DFT results

Task: estimate the r²SCAN+rVV10 result for tetragonal SnIn<sub>2</sub>S (I-42d, no. 122) (calculated at 600 K).
Answer: lattice thermal conductivity (a) 1.9 W/(m K), lattice thermal conductivity (b) 1.9 W/(m K) and lattice thermal conductivity (c) 1.8 W/(m K)

Q: What does r2SCAN give for FeB-type TiSi (calculated at 600 K) (remark: metallic, and in good metals electrons carry most of the heat; by r2SCAN, their part is 35 W/(m K) at 300 K; the lattice part leaves out scattering by electrons, so may be too high)?
A: The lattice thermal conductivity is 13 W/(m K), the isotopically pure lattice thermal conductivity is 14 W/(m K), the lattice thermal conductivity in 100 nm grains is 9.8 W/(m K), the lattice thermal diffusivity is 5.0 mm²/s, the isochoric heat capacity is 2.68 MJ/(m³ K) and the heat capacity weighted anharmonic linewidth percent of frequency is 0.84.